DFT results

| Formula | Symmetry | Case | Theory | Remark | Result |
|---|---|---|---|---|---|
| hexagonal gadolinium indate (GdInO₃) | P6₃cm | Ag-for-In substitution (Ag_In), 1 in 6 | DFT-r2SCAN | - | net spin magnetisation per cell 42 μ_B; maximum spin magnetic moment on a single atom 6.926 μ_B |
| tetragonal uranium(IV) oxysulfide (UOS) | P4/nmm | Br-for-S substitution (Br_S), 1 in 8 | PBEsol+U+SOC | - | net spin magnetisation per cell 12.51 μ_B; maximum spin magnetic moment on a single atom 1.647 μ_B; maximum absolute m_orb over all atomic sites 3.576 μ_B |
| tetragonal MnPt₈ | I4/mmm | neutral Pt monovacancy (V_Pt) (next to 1 Mn and 11 Pt), 27-atom cell | DFT-r2SCAN | doubtful | net spin magnetisation per cell 14.08 μ_B |
| trigonal In₂Ga₂SeTe₃ | P3m1 | Pb-for-In substitution (Pb_In) (site 1 of 2), 1 in 8 | rev-vdW-DF2 | doubtful | net spin magnetisation per cell 0.327 μ_B; maximum spin magnetic moment on a single atom 0.057 μ_B |
| monoclinic Cs₄Re₆Se₁₃ | C2/c | Os-for-Re substitution (Os_Re) (site 2 of 3), 1 in 12 | DFT (LDA) | - | net spin magnetisation per cell 1 μ_B; maximum spin magnetic moment on a single atom 0.161 μ_B |
| monoclinic TaNbO₅ | Cc | neutral Nb monovacancy (V_Nb), 28-atom cell | DFT-r2SCAN | - | net spin magnetisation per cell 3 μ_B; maximum spin magnetic moment on a single atom 0.826 μ_B |
| tetragonal Li₂BaAs₂ | I4/mmm | Mg-for-Li substitution (Mg_Li), 1 in 18 | HISS | doubtful | net spin magnetisation per cell 1 μ_B |
| trigonal MgZn₃S₂Te₂ | P3m1 | Cu-for-Mg substitution (Cu_Mg) (next to 3 S and 1 Te), 1 in 6 | DFT-r2SCAN | doubtful | net spin magnetisation per cell 0.292 μ_B; maximum spin magnetic moment on a single atom 0.048 μ_B |
| orthorhombic Ba₄BiI₅ | Immm | neutral I monovacancy (V_I) (6-fold site), 30-atom cell | DFT-PBEsol | - | net spin magnetisation per cell 0.972 μ_B; maximum spin magnetic moment on a single atom 0.068 μ_B |
| rhombohedral ScSbNi₂O₆ | R3 | Zn-for-Ni substitution (Zn_Ni) (site 2 of 2), 1 in 8 | DFT-PBEsol | - | net spin magnetisation per cell 1.999 μ_B; maximum spin magnetic moment on a single atom 1.428 μ_B |
| Ga2Te5 | I4/m | Ta substituting for Te (3-fold site), 1 in 20 | DFT-PBEsol | doubtful: the moment doesn't fit the electron count, so bands are partly filled on this k-mesh | net spin magnetisation per cell 0.850 μ_B; maximum spin magnetic moment on a single atom 0.327 μ_B |
| orthorhombic calcium titanium trioxide | Pnma | Mo-for-Ti substitution (Mo_Ti), 12.5% Mo | DFT-r2SCAN | - | net spin magnetisation per cell 2 μ_B |
| orthorhombic TaVO₅ | Pnma | Cd-for-vanadium substitution (Cd_V), 1 in 4 | DFT-PBEsol | - | net spin magnetisation per cell 3 μ_B; maximum spin magnetic moment on a single atom 0.929 μ_B |
| monoclinic SrSnGeO₅ | C2/c | Bi-for-Ge substitution (Bi_Ge), 1 in 4 | DFT-PBEsol | - | net spin magnetisation per cell 0.926 μ_B; maximum spin magnetic moment on a single atom 0.189 μ_B |
| tetragonal Na₂TlPO₄ | I4̄2m | N-for-O substitution (N_O), 1 in 16 | DFT-PBEsol | - | net spin magnetisation per cell 1 μ_B; maximum spin magnetic moment on a single atom 0.355 μ_B |
| K2SrSnBr6 | R3 | neutral Br vacancy (site 2 of 2), 30-atom cell | PBEsol+D3(BJ) | - | net spin magnetisation per cell 1 μ_B; maximum spin magnetic moment on a single atom 0.714 μ_B |